Computed values

According to r²SCAN, HgMnSeTe in P-4m2 (remark: not the ground state) has an atomic volume of 30 Å³/atom.